First-principles data

When CuAl2(SeO3)4 in P21/c is calculated with r2SCAN+rVV10, the formation energy per atom is -1.5 eV per atom. We ran r2SCAN+U+rVV10 on KCrVCl₆ in P3̄1c and found that its formation energy per atom is -1.7 eV per atom.